Simulation summary

Crystal & Symmetry & System & Theory & Lowest optical phonon at the zone centre (negative if imaginary) [cm⁻¹] \\
\hline
Cd$_2$ZnTe$_3$ & No. 44 & biaxially strained by -2% in the (010) plane & bond-order (force field) & 60.51 \\